First-principles data

Calculations on LiAgAl2Se4 (I-42m) (+5.4% shear strain between [110] and [001]) with DFT-r2SCAN yield a mean nearest-neighbour distance of 2.447 Å, a distance from aluminum to the closest atom in its first coordination shell of 2.403 Å and a largest Al–ligand distance in the first coordination shell of 2.423 Å.
With DFT-r2SCAN, we obtain for K₂Sr₂AsP (P4̄m2) (constrained to the K₂Ba₂AsP lattice) a mean nearest-neighbour distance of 3.330 Å and an average distance from the Sr site to its 10 nearest neighbors of 3.654 Å.
With DFT-r2SCAN, we obtain for half-Heusler TiPtGe (F-43m) (+3% biaxial strain in the (110) plane, other dimensions held) a mean nearest-neighbour distance of 2.613 Å, a distance from germanium to the closest atom in its first coordination shell of 2.614 Å and a largest Ge–ligand distance in the first coordination shell of 2.642 Å.
With r²SCAN+D3(BJ), we obtain for Sb2Se2Te (R-3m) (-3% uniaxial strain along [11-20], other dimensions held) a mean nearest-neighbour distance of 2.845 Å, a distance from antimony to the closest atom in its first coordination shell of 2.776 Å and a largest Sb–ligand distance in the first coordination shell of 3.122 Å.
Calculations on BaMn₂Sn₂ (I4/mmm) (+1.5% shear, axes [100] and [001]) with DFT-r2SCAN yield a mean nearest-neighbour distance of 2.961 Å, a distance from barium to the closest atom in its first coordination shell of 3.675 Å and a largest Ba–ligand distance in the first coordination shell of 3.837 Å.
Calculations on Y₂C electride (+1.5% shear, axes [112̄0] and [11̄00]) with DFT-r2SCAN yield a mean nearest-neighbour distance of 2.476 Å, a distance from carbon to the closest atom in its first coordination shell of 2.476 Å and a largest C–ligand distance in the first coordination shell of 2.496 Å.
With DFT-PBEsol, we obtain for CaSb₂SnO₆ (R3) (+0.75% shear, axes [11̄00] and [0001]) a mean nearest-neighbour distance of 2.054 Å, a distance from oxygen to the closest atom in its first coordination shell of 2.021 Å and a largest O–ligand distance in the first coordination shell of 2.211 Å.
With DFT-r2SCAN, we obtain for Lu₅YO₉ (P3m1) (constrained to the La₅YO₉ lattice) a mean nearest-neighbour distance of 2.366 Å and a mean first-shell distance at the Lu site of 2.463 Å.
Calculations on MgSnBi2 (I-42d) (on the lattice of MgSnSb2) with DFT-r2SCAN yield a mean nearest-neighbour distance of 2.812 Å and an average distance from the Bi site to its 4 nearest neighbors of 2.828 Å.
With DFT-HSE06, we obtain for InAl₃P₂Sb₂ (Cm) (+0.75% shear, axes [010] and [001]) a mean nearest-neighbour distance of 2.476 Å, a distance from antimony to the closest atom in its first coordination shell of 2.604 Å and a largest Sb–ligand distance in the first coordination shell of 2.754 Å.
With DFT-r2SCAN, we obtain for RbPtO6Cl (P312) (+1% uniaxial strain along [0001], other dimensions held) a mean nearest-neighbour distance of 1.871 Å, a distance from platinum to the closest atom in its first coordination shell of 1.986 Å and a largest Pt–ligand distance in the first coordination shell of 1.986 Å.
Calculations on Ru₂AlCu (R3̄m) (constrained to the Ru₂NiCu lattice) with DFT-r2SCAN yield a mean nearest-neighbour distance of 2.574 Å and an average distance from the Al site to its 12 nearest neighbors of 2.586 Å.
Calculations on Ca₂Zn₂GeSn (P6̄m2) (constrained to the Sr₂Zn₂GeSn lattice) with DFT-PBEsol yield a mean nearest-neighbour distance of 2.830 Å and an average distance from the Ca site to its 12 nearest neighbors of 3.404 Å.
Calculations on ZrAl₂Ga (P4/mmm) (constrained to the ZrZn₂Ga lattice) with DFT-r2SCAN yield a mean nearest-neighbour distance of 2.819 Å and an average distance from the Al site to its 12 nearest neighbors of 2.852 Å.
With DFT-PBEsol, we obtain for Ca₂Pd₄SiGeSb₂ (Amm2) (constrained to the Ca₂Pd₄SiGeAs₂ lattice) a mean nearest-neighbour distance of 2.538 Å and an average distance from the Sb site to its 5 nearest neighbors of 2.558 Å.
With DFT-r2SCAN, we obtain for RbNaSn₂Cl₆ (R3) (constrained to the KNaSn₂Cl₆ lattice) a mean nearest-neighbour distance of 2.681 Å and an average distance from the Rb site to its 6 nearest neighbors of 3.285 Å.
Calculations on MoO₃ (P6₃) (+2.4% equibiaxial strain in (101̄0), other strain components zero) with DFT-r2SCAN yield a mean nearest-neighbour distance of 1.755 Å, a distance from molybdenum to the closest atom in its first coordination shell of 1.753 Å and a largest Mo–ligand distance in the first coordination shell of 1.758 Å.
With rVV10, we obtain for NOF (P2₁2₁2₁) (pressure: 1.5 GPa) (remark: doubtful: the cells may differ in a second way, such as a distortion that only some of them made, so their differences needn't come from the stated change) a mean nearest-neighbour distance of 1.397 Å, a distance from fluorine to the closest atom in its first coordination shell of 1.975 Å and a largest F–ligand distance in the first coordination shell of 1.975 Å.
Calculations on Pb2AlNbO6 (Fm-3m) (+3.6% shear strain between [001] and [110]) with DFT-r2SCAN yield a mean nearest-neighbour distance of 2.095 Å, a distance from lead to the closest atom in its first coordination shell of 2.726 Å and a largest Pb–ligand distance in the first coordination shell of 2.827 Å.
With HSE06+D3, we obtain for HgF (I4/mmm) (at 4 GPa) (remark: doubtful: two programs disagree under rVV10) a mean nearest-neighbour distance of 2.171 Å, a distance from fluorine to the closest atom in its first coordination shell of 2.171 Å and a largest F–ligand distance in the first coordination shell of 2.171 Å.
Calculations on CsBr₂ (C2/m) (constrained to the FrBr₂ lattice) with DFT-r2SCAN yield a mean nearest-neighbour distance of 3.017 Å and an average distance from the Cs site to its 9 nearest neighbors of 3.875 Å.
With DFT-r2SCAN, we obtain for Ba₂IrH₅ (I4mm) (constrained to the Sr₂IrH₅ lattice) a mean nearest-neighbour distance of 1.948 Å and an average distance from the Ba site to its 10 nearest neighbors of 2.714 Å.
Calculations on Ta₄Mo₃ (P6/mmm) with DFT-r2SCAN yield a mean nearest-neighbour distance of 2.690 Å, a unit-cell edge length a of 5.140 Å, a unit-cell edge length c of 5.331 Å and an average distance from the Mo site to its 4 nearest neighbors of 2.570 Å.
Calculations on anti-Ruddlesden–Popper Ca₄Bi₂O (+4.5% shear, axes [100] and [001]) with DFT-r2SCAN yield a mean nearest-neighbour distance of 2.712 Å, a distance from bismuth to the closest atom in its first coordination shell of 3.250 Å and a largest Bi–ligand distance in the first coordination shell of 3.379 Å.
With DFT-HSE06, we obtain for TeO₂ (Fdd2) (+3% shear, axes [100] and [010]) a mean nearest-neighbour distance of 1.871 Å, a distance from tellurium to the closest atom in its first coordination shell of 1.866 Å and a largest Te–ligand distance in the first coordination shell of 2.131 Å.
With DFT-HSE06, we obtain for SrCa3Ge2O8 (Pm) (on the lattice of SrCa3Sn2O8) a mean nearest-neighbour distance of 2.080 Å and an average distance from the Ge site to its 6 nearest neighbors of 2.019 Å.
Calculations on Re3Si4 (I4/mmm) (on the lattice of Mn3Si4) with DFT-r2SCAN yield a mean nearest-neighbour distance of 2.387 Å and a mean first-shell distance at the Re site of 2.543 Å.
Calculations on SrTiF6 (Fm-3m) (on the lattice of SrGeF6) with DFT-HSE06 yield a mean nearest-neighbour distance of 1.919 Å and an average distance from the Ti site to its 6 nearest neighbors of 1.855 Å.
With DFT-r2SCAN, we obtain for zinc-blende AlAs (F-43m) (+1% biaxial strain in the (111) plane, other dimensions held) a mean nearest-neighbour distance of 2.467 Å, a distance from aluminum to the closest atom in its first coordination shell of 2.467 Å and a largest Al–ligand distance in the first coordination shell of 2.477 Å.
With DFT-r2SCAN, we obtain for LaScOs (P4/nmm) (remark: doubtful: two programs disagree under PBEsol) a mean nearest-neighbour distance of 2.649 Å and a unit-cell edge length c of 6.671 Å.
With DFT-r2SCAN, we obtain for Mg2SnO4 (Pbam) (on the lattice of Cd2SnO4) a mean nearest-neighbour distance of 2.123 Å and an average distance from the Mg site to its 6 nearest neighbors of 2.250 Å.
Calculations on TlTeS (P1) (+2.25% equibiaxial strain in (001), other strain components zero) with DFT-r2SCAN yield a mean nearest-neighbour distance of 2.677 Å, a distance from tellurium to the closest atom in its first coordination shell of 2.383 Å and a largest Te–ligand distance in the first coordination shell of 3.320 Å.